formula, space group, functional, nearest-neighbour Pd–Cu distance [angstrom], first-neighbor distance r(Pd–Pd) [angstrom], nearest-neighbour Pd–Ag distance [angstrom]
tetragonal intermetallic Pd₁₂Cu₃Ag, P4/mmm, DFT-r2SCAN, 2.70, 2.71, 2.74